clean GaN(10-10), strained by −1.5% in its plane, reaction NH3(g) → NH2* + H* (dissociative adsorption; NH2 goes to the Ga atom and H to the N atom) at two bonded surface atoms (bare Ga and bare N), 1.28 nm² cell / ωB97M-V//r2SCAN+rVV10 (remark: r2SCAN+rVV10 missed its lab check on barriers; a state may be no true minimum) / E_a,rev: 1.35 eV
OH-terminated SiO2(101) (α-cristobalite, single silanols, 4.9 OH nm⁻²), etch step (*O)SiF3 + HCl(g) + H2O(g) → *OH + H2O(g) + SiClF3(g) (HCl breaking the last Si-O back bond, with H2O as the proton's relay; once the site has reacted with 2 HF), 1.63 nm² cell / RPBE//r2SCAN+rVV10 (remark: r2SCAN+rVV10 missed its lab check on barriers; a higher saddle may lie on the way; the saddle covers only a later part of the step; the saddle covers only part of the step; the saddle may be that of another motion) / E(TS) − E(adsorbed products): 1.09 eV
a Ge dangling bond (backed by three O) near the interface of GeO2 on Ge(001), 3.7 Å into the amorphous GeO2 from interface 2, total charge 0, reaction: Ge-H + NH3 → Ge-NH2 + H2 / HSE06 (remark: one path at one site in one model; the bonds that change differ from those named; the products have a lower arrangement; not checked against measurements) / E_a,rev: 0.99 eV / E_FS − E_IS: 0.28 eV
(2×1) Si(100) with Cl on every dimer atom, one each, etch step Cl(g) → Cl (on its neighbour Si), with the surface's C-Si (the named bond) parted (the first reaction of Cl• near the C-Si dimer bond of (*Si)2(*SiCl)CCl; C in place of the reacting Si atom), 1.18 nm² cell / rev-vdW-DF2//r2SCAN+rVV10 (remark: r2SCAN+rVV10 missed its lab check on barriers; another bond may react more easily; its electronic state is in doubt; semilocal DFT tends to lower or remove radicals' barriers; the etchant has already bound at the start; the saddle covers only part of the step; the saddle may be that of another motion) / reverse reaction barrier: 1.81 eV
unsaturated bond on a Si atom bonded to three O atoms, close to the interface of SiO2 on Si(110), 4.3 Å into the amorphous SiO2 from interface 2, total charge 0, reaction: Si• + H2O → Si-OH + H / r2SCAN+rVV10 (remark: one path at one site in one model; an end point may not be fully relaxed; more than one step, with one saddle converged; the path dips below its end; not checked against measurements) / E_a,rev: 0.58 eV
an As dangling bond (backed by two Ga and one As) near the interface of Al2O3 on As-terminated GaAs(001), 1.2 Å into the GaAs from interface 1, the upper As-terminated (001) face of GaAs against Al2O3, total charge 0, reaction: As• + HF → As-F + H / r2SCAN+rVV10 (remark: one path at one site in one model; the released atom ends up bonded, not free; an end point may not be fully relaxed; more than one step, with one saddle converged; not checked against measurements) / E_a,rev: 0.95 eV
fluorinated wurtzite ZnO (10-10) surface carrying 11.9 F atoms per nm², etch step *ZnF + HF(g) → *ZnF-F + H (on 1 O), where F is shared with Zn and Zn (HF splitting its H-F bond), at a site with one Zn that starts bonded to O at 1.88, O at 1.93, O at 1.99 and F at 2.05 Å, 1.34 nm² cell / RPBE//r2SCAN+rVV10 (remark: not checked against measurements; a higher saddle may lie on the way; the saddle covers only a later part of the step; the saddle covers only part of the step; the surface is metastable, as it has a lower form) / E_a,rev: -0.16 eV
rutile-phase TiO2(110) without adsorbates, reaction H2 → H* + H* (dissociative adsorption), 1.15 nm² cell / RPBE//r2SCAN+rVV10 (remark: r2SCAN+rVV10 missed its lab check on barriers; a product with both H on O may be much lower; sensitive to the slab's thickness) / E_a,rev: 0.33 eV